Relaxed structures from a DFT study of La in place of Hf paired with a vacancy of O at the 180° domain wall on (100) in polar orthorhombic (Pca21) HfO2

They can include metastable forms and reference structures, such as a clean host or a free molecule. Learned potentials proposed many of the starting structures, and made any amorphous part.

The defect with the wall at one place (Hf63LaO127, charge +1), relaxed in r2SCAN+rVV10:
191
Lattice="5.0433 5.0175 0 -5.0433 5.0175 0 -0.0796 -0.0986 41.7542" pbc="T T T"
Hf -4.944 4.931 0.154
Hf 0.099 4.931 0.154
O -2.786 5.779 0.604
O 2.257 5.779 0.604
O -1.24 3.405 1.252
O -1.24 8.422 1.252
O 1.281 3.597 1.357
O 1.281 8.615 1.357
O -0.469 0.785 1.943
O -0.469 5.803 1.943
Hf -2.401 4.889 2.415
Hf 2.642 4.889 2.415
Hf 0.07 2.566 2.752
Hf 0.07 7.584 2.752
O -3.081 6.624 3.237
O 1.962 6.624 3.237
O -1.167 3.942 3.842
O 3.876 3.942 3.842
O -3.694 3.929 3.97
O 1.349 3.929 3.97
O -0.59 1.589 4.522
O -0.59 6.607 4.522
Hf -2.435 2.561 5.008
Hf -2.435 7.578 5.008
Hf 0.087 4.889 5.354
Hf 0.087 9.906 5.354
O -3.117 5.871 5.878
O 1.926 5.871 5.878
O -1.177 3.521 6.432
O -1.177 8.538 6.432
O 1.346 3.521 6.584
O 1.346 8.539 6.584
O -0.598 0.85 7.133
O -0.598 5.868 7.133
Hf -2.437 4.896 7.617
Hf 2.607 4.896 7.616
Hf 0.08 2.565 7.957
Hf 0.08 7.582 7.958
O -3.127 6.598 8.499
O 1.918 6.6 8.498
O -1.18 3.932 9.038
O 3.864 3.933 9.037
O -3.701 3.937 9.197
O 1.342 3.937 9.195
O -0.606 1.589 9.745
O -0.606 6.604 9.744
Hf -2.441 2.561 10.223
Hf -2.442 7.58 10.223
Hf -4.966 4.897 10.563
Hf 0.076 4.892 10.564
O -3.133 5.881 11.117
O 1.909 5.878 11.113
O -1.183 3.53 11.648
O -1.183 8.552 11.643
O 1.338 3.516 11.81
O 1.34 8.542 11.808
O -0.609 0.858 12.364
O -0.612 5.879 12.357
Hf -2.444 4.899 12.83
Hf 2.597 4.902 12.831
Hf 0.075 2.565 13.179
Hf 0.075 7.593 13.163
O -3.141 6.588 13.747
O 1.908 6.607 13.725
O -1.186 3.925 14.25
O 3.86 3.931 14.246
O 1.339 3.947 14.406
O -3.713 3.955 14.428
O -0.605 1.585 15.018
O -0.617 6.607 14.967
Hf -2.453 2.56 15.445
Hf -2.432 7.589 15.428
Hf -4.956 4.884 15.806
Hf 0.069 4.911 15.76
O -3.161 5.919 16.433
O 1.885 5.897 16.35
O -1.181 3.544 16.845
O -1.163 8.563 16.831
O 1.368 3.541 16.962
O 1.357 8.533 17.008
O -0.632 5.812 17.624
O -0.612 0.853 17.774
Hf -2.466 4.856 18.095
Hf 2.587 4.902 18.086
Hf 0.17 2.641 18.265
Hf 0.108 7.533 18.396
O 1.961 6.572 18.991
O -3.33 6.497 19.098
O 3.791 3.762 19.38
O -3.705 3.892 19.541
O -1.161 3.59 19.558
O 1.319 3.929 19.593
O -0.498 6.554 20.215
Hf -2.666 2.649 20.809
Hf -2.349 7.584 20.757
La 0.01 0.153 20.956
Hf 0.088 4.807 21.083
O 2.148 5.775 21.486
O -2.797 5.796 21.569
O -1.197 3.402 22.092
O 1.312 3.429 22.207
O -1.228 8.491 22.2
O 1.278 8.538 22.257
O -0.352 5.711 22.911
O -0.517 0.834 23.097
Hf -2.412 4.871 23.38
Hf 2.593 4.898 23.398
Hf 0.062 7.575 23.704
Hf 0.148 2.594 23.754
O -2.692 6.714 24.085
O 2.143 6.737 24.055
O -1.276 3.756 24.815
O 3.756 3.819 24.838
O -3.809 4.118 24.802
O 1.252 4.124 24.834
O 0.357 1.724 25.59
O 0.185 6.732 25.573
Hf 2.412 2.557 25.999
Hf 2.333 7.579 25.967
Hf -0.119 4.878 26.329
Hf 4.941 4.905 26.298
O -2.069 5.782 26.724
O 2.992 5.821 26.682
O 1.162 3.485 27.389
O 1.144 8.502 27.372
O -1.375 3.516 27.477
O -1.366 8.556 27.49
O 0.521 0.803 28.072
O 0.539 5.834 28.053
Hf -2.65 4.868 28.572
Hf 2.401 4.874 28.567
Hf -0.118 2.548 28.905
Hf -0.122 7.569 28.912
O -1.976 6.6 29.369
O 3.064 6.604 29.368
O -3.903 3.923 29.962
O 1.145 3.931 29.96
O -1.379 3.916 30.097
O 3.663 3.917 30.101
O 0.555 6.593 30.647
O 0.555 1.579 30.65
Hf -2.643 2.55 31.171
Hf 2.4 2.551 31.171
Hf -0.118 4.88 31.513
Hf -0.119 9.899 31.514
O -1.964 5.853 31.999
O 3.08 5.853 32
O 1.141 3.506 32.561
O 1.141 8.523 32.56
O -1.381 3.509 32.708
O -1.381 8.528 32.709
O 0.56 0.84 33.258
O 0.56 5.857 33.257
Hf -2.641 4.88 33.775
Hf 2.402 4.88 33.776
Hf -0.122 2.55 34.118
Hf -0.122 7.567 34.117
O -1.963 6.594 34.616
O 3.08 6.594 34.616
O -3.904 3.923 35.166
O 1.139 3.923 35.167
O -1.381 3.926 35.315
O 3.662 3.926 35.315
O 0.557 1.576 35.875
O 0.557 6.594 35.874
Hf -2.645 2.555 36.379
Hf 2.398 2.554 36.379
Hf -0.121 4.882 36.724
Hf 4.922 4.882 36.724
O -1.966 5.856 37.227
O 3.077 5.856 37.227
O 1.138 3.517 37.779
O 1.138 8.534 37.779
O -1.389 3.501 37.904
O -1.389 8.519 37.904
O 0.525 0.819 38.514
O 0.525 5.836 38.514
Hf -2.627 4.878 38.98
Hf 2.417 4.878 38.98
Hf -0.153 2.555 39.318
Hf -0.153 7.573 39.318
O -2.083 6.656 39.807
O 2.96 6.656 39.807
O -3.838 3.85 40.39
O 1.205 3.85 40.39
O -1.319 4.037 40.496
O 3.725 4.037 40.496
O 0.238 1.668 41.145
O 0.238 6.686 41.145
Hf -2.656 2.516 41.578
Hf 2.388 2.516 41.578

The defect with the wall at one place (Hf63LaO127, charge +1), relaxed in r2SCAN+rVV10:
191
Lattice="5.0433 5.0175 0 -5.0433 5.0175 0 -0.0796 -0.0986 41.7542" pbc="T T T"
Hf -4.944 4.932 0.154
Hf 0.099 4.932 0.153
O -2.786 5.781 0.605
O 2.257 5.781 0.605
O -1.239 3.406 1.253
O -1.239 8.423 1.253
O 1.281 3.598 1.358
O 1.281 8.616 1.358
O -0.468 0.786 1.944
O -0.468 5.804 1.944
Hf -2.4 4.889 2.415
Hf 2.644 4.889 2.415
Hf 0.072 2.567 2.753
Hf 0.072 7.584 2.753
O -3.079 6.624 3.239
O 1.964 6.624 3.239
O -1.165 3.941 3.844
O 3.878 3.941 3.844
O -3.692 3.928 3.972
O 1.352 3.928 3.972
O -0.587 1.589 4.524
O -0.587 6.606 4.524
Hf -2.433 2.56 5.01
Hf -2.432 7.578 5.01
Hf 0.09 4.888 5.356
Hf 0.09 9.906 5.356
O -3.113 5.871 5.881
O 1.93 5.87 5.88
O -1.173 3.519 6.433
O -1.173 8.537 6.433
O 1.35 3.52 6.586
O 1.35 8.538 6.587
O -0.593 0.849 7.136
O -0.594 5.866 7.136
Hf -2.432 4.894 7.619
Hf 2.611 4.894 7.618
Hf 0.085 2.563 7.959
Hf 0.085 7.58 7.96
O -3.122 6.596 8.502
O 1.923 6.598 8.501
O -1.175 3.929 9.04
O 3.869 3.93 9.04
O -3.695 3.935 9.2
O 1.348 3.935 9.198
O -0.6 1.586 9.748
O -0.6 6.602 9.747
Hf -2.435 2.558 10.226
Hf -2.436 7.576 10.225
Hf -4.96 4.894 10.565
Hf 0.082 4.889 10.566
O -3.127 5.878 11.12
O 1.916 5.875 11.116
O -1.176 3.526 11.65
O -1.176 8.548 11.645
O 1.344 3.512 11.813
O 1.347 8.538 11.81
O -0.602 0.854 12.367
O -0.606 5.875 12.36
Hf -2.437 4.894 12.832
Hf 2.604 4.897 12.834
Hf 0.082 2.56 13.181
Hf 0.082 7.589 13.165
O -3.134 6.582 13.75
O 1.915 6.601 13.729
O 3.868 3.927 14.249
O -1.179 3.92 14.252
O -3.705 3.95 14.432
O 1.347 3.942 14.409
O -0.598 1.58 15.022
O -0.61 6.602 14.968
Hf -2.447 2.554 15.449
Hf -2.425 7.582 15.431
Hf -4.948 4.878 15.811
Hf 0.075 4.905 15.76
O -3.154 5.913 16.437
O 1.891 5.893 16.355
O -1.175 3.537 16.846
O -1.155 8.556 16.834
O 1.374 3.535 16.966
O 1.365 8.528 17.015
O -0.626 5.805 17.618
O -0.609 0.849 17.777
Hf -2.455 4.85 18.099
Hf 2.59 4.896 18.088
Hf 0.174 2.637 18.269
Hf 0.112 7.522 18.399
O 1.966 6.559 19.005
O -3.333 6.485 19.103
O -1.248 8.775 19.38
O -3.695 3.876 19.548
O -1.158 3.582 19.56
O 1.323 3.921 19.601
O -0.52 6.537 20.196
Hf -2.66 2.645 20.821
Hf -2.356 7.584 20.758
La 0.019 0.145 20.934
Hf 0.09 4.814 21.097
O 2.093 5.79 21.516
O -2.823 5.825 21.593
O -1.189 3.393 22.094
O 1.316 3.454 22.236
O -1.216 8.445 22.212
O 1.305 8.555 22.286
O -0.435 5.75 22.886
O -0.606 0.853 23.003
Hf -2.413 4.882 23.394
Hf 2.604 4.857 23.401
Hf 0.074 7.565 23.734
Hf 0.091 2.558 23.768
O -3.063 6.615 24.181
O 1.965 6.621 24.172
O -1.186 3.901 24.766
O 3.852 3.906 24.794
O -3.715 3.935 24.863
O 1.338 3.935 24.883
O -0.5 6.628 25.534
O -0.472 1.645 25.592
Hf -2.449 2.535 25.987
Hf -2.444 7.557 26.002
Hf -4.921 4.862 26.317
Hf 0.12 4.862 26.326
O -2.818 5.707 26.682
O 2.222 5.709 26.681
O 1.239 3.303 27.439
O -1.285 3.644 27.429
O 1.237 8.316 27.429
O -1.282 8.655 27.435
O 0.251 0.693 28.184
O 0.244 5.72 28.175
Hf -2.675 4.865 28.587
Hf 2.371 4.863 28.589
Hf -0.122 2.539 28.914
Hf -0.12 7.562 28.918
O -2.075 6.646 29.313
O 2.967 6.646 29.312
O -3.898 3.949 29.989
O 1.144 3.951 29.987
O -1.379 3.903 30.092
O 3.664 3.904 30.093
O 0.517 1.607 30.673
O 0.519 6.622 30.672
Hf -2.655 2.559 31.171
Hf 2.387 2.559 31.171
Hf -0.128 4.882 31.512
Hf 4.916 4.883 31.513
O -1.987 5.848 31.977
O 3.057 5.848 31.977
O 1.135 3.507 32.569
O 1.136 8.525 32.569
O -1.387 3.515 32.706
O -1.387 8.532 32.706
O 0.546 0.839 33.26
O 0.545 5.856 33.26
Hf -2.649 4.884 33.773
Hf 2.394 4.884 33.773
Hf -0.127 2.555 34.117
Hf -0.127 7.572 34.117
O -1.973 6.6 34.608
O 3.07 6.6 34.608
O -3.908 3.928 35.169
O 1.136 3.928 35.168
O -1.386 3.93 35.313
O 3.657 3.93 35.313
O 0.55 1.581 35.874
O 0.55 6.599 35.874
Hf -2.649 2.558 36.376
Hf 2.394 2.558 36.376
Hf -0.124 4.885 36.723
Hf 4.919 4.884 36.723
O -1.971 5.859 37.224
O 3.072 5.859 37.224
O 1.136 3.519 37.779
O 1.136 8.536 37.779
O -1.392 3.503 37.903
O -1.391 8.521 37.903
O 0.522 0.821 38.513
O 0.522 5.838 38.513
Hf -2.629 4.88 38.978
Hf 2.415 4.88 38.978
Hf -0.154 2.558 39.317
Hf -0.154 7.575 39.317
O -2.084 6.657 39.806
O 2.959 6.658 39.806
O -3.839 3.852 40.39
O 1.205 3.852 40.39
O -1.32 4.039 40.496
O 3.724 4.039 40.496
O 0.237 1.669 41.144
O 0.237 6.687 41.144
Hf -2.655 2.517 41.578
Hf 2.388 2.517 41.578
